DFT results

At the ωB97M-V//r2SCAN+rVV10 level, EtSH adsorbed on GaN(10-10), with one NH2 on each top Ga and one H on each top N (coverage 1.01 per nm², intact) (remark: not checked against measurements) shows a ΔE_ads (negative means binding) of -0.48 eV.

According to rev-vdW-DF2, the O2 adsorbate on the Ir(111) slab with a pre-existing adlayer of 1.2 Cp rings/nm² (supercell area of 1.61 nm²) (remark: this method missed its lab check on clean surfaces) has a binding energy to the surface (negative if bound) of -1.61 eV.

According to rev-vdW-DF2, N2 adsorbed on the (110) face of molybdenum with an existing adlayer of 2.3 acac/nm² (1.75 nm² cell, acac: acetylacetonate) (remark: this method missed its lab check on clean surfaces; the layer rearranges into a higher form than its reference, and a lower one may exist; the layer has a lower arrangement that the search missed) has a binding energy to the surface (negative if bound) of -1.25 eV.

At the rev-vdW-DF2 level, N2H4 on the (111) face of rhodium precovered by N,N′-dimethylacetamidinate at 2.5 per nm² (1.57 nm² cell, Me-amd: N,N'-dimethylacetamidinate) (remark: this method missed its lab check on clean surfaces) shows a binding energy to the surface (negative if bound) of -1.29 eV.

At the r2SCAN+rVV10//rev-vdW-DF2 level, atomic I adsorbed on Ru(0001) precovered with 1.3 dmbd per nm² (1.59 nm² cell, dmbd: 2,3-dimethylbutadiene) (remark: the same calculation in rev-vdW-DF2 missed its lab check on clean surfaces) shows a binding energy to the surface (negative if bound) of -3.80 eV.